{"compound": "V3C2 (vanadium carbide)", "space_group": "#63", "method": "HISS", "D(E) averaged from about 0.2 eV below to about 0.2 eV above EF [states/eV per atom]": 0.275}
{"compound": "CaYFe2O5", "space_group": "P4/mmm", "method": "r²SCAN", "D(E) averaged from about 0.2 eV below to about 0.2 eV above EF [states/eV per atom]": 0.245, "spin polarisation in the vicinity of the Fermi level [%]": -62.82, "maximum local spin moment [μ_B]": 3.618}
{"compound": "intermetallic Fe4CoSn4", "space_group": "#87", "method": "GGA-PBEsol", "D(E) averaged from about 0.2 eV below to about 0.2 eV above EF [states/eV per atom]": 0.881, "spin polarisation in the vicinity of the Fermi level [%]": -36.95, "maximum local spin moment [μ_B]": 2.052}
{"compound": "intermetallic Mg2Au2Ga", "space_group": "#43", "method": "r2SCAN+D4", "D(E) averaged from about 0.2 eV below to about 0.2 eV above EF [states/eV per atom]": 0.298}
{"compound": "Co4PdPt3", "space_group": "P-6m2", "system": "on the lattice of Co4Ni3Pd", "method": "OFR2", "D(E) averaged from about 0.2 eV below to about 0.2 eV above EF [states/eV per atom]": 0.808, "spin polarisation in the vicinity of the Fermi level [%]": -60.09, "maximum local spin moment [μ_B]": 1.798}
{"compound": "Zr2PbB (zirconium lead boride)", "space_group": "#166", "system": "constrained to the Zr2GaB lattice", "method": "r²SCAN", "D(E) averaged from about 0.2 eV below to about 0.2 eV above EF [states/eV per atom]": 0.328}
{"compound": "intermetallic CoAu5In2Bi2", "space_group": "#156", "method": "mBEEF", "remark": "doubtful", "D(E) averaged from about 0.2 eV below to about 0.2 eV above EF [states/eV per atom]": 0.419}
{"compound": "Mg2Sc6O (magnesium scandium oxide)", "space_group": "#225", "system": "(110) in-plane biaxial strain of -1.5%", "method": "GGA-PBEsol", "D(E) averaged from about 0.2 eV below to about 0.2 eV above EF [states/eV per atom]": 1.064, "elastic strain energy [meV atom⁻¹]": 4.359, "half-trace of the in-plane stress tensor (compression negative) [GPa]": -2.358}